Formula  Symmetry  Method  Result
ordered Mg₀.₂₅Zn₀.₇₅Au  Im3̄m, No. 229  r2SCAN  RMS Fermi velocity v_F,rms 14.49 10⁵ m/s
Ag₃Au₂In  C2/m, No. 12  r2SCAN  RMS Fermi velocity v_F,rms 12.87 10⁵ m/s; ω_p,a 8.56 eV; plasma energy along the b direction 8.19 eV; c-axis plasma energy ħω_p 7.56 eV
ZrPd2  I4/mmm  r2SCAN  RMS Fermi velocity v_F,rms 4.75 10⁵ m/s; ω_p,a 4.81 eV; plasma energy along the b direction 4.81 eV; c-axis plasma energy ħω_p 3.53 eV
SnP  P3̄m1, No. 164  r2SCAN  RMS Fermi velocity v_F,rms 4.45 10⁵ m/s; ω_p,a 1.99 eV; plasma energy along the b direction 1.99 eV; c-axis plasma energy ħω_p 1.74 eV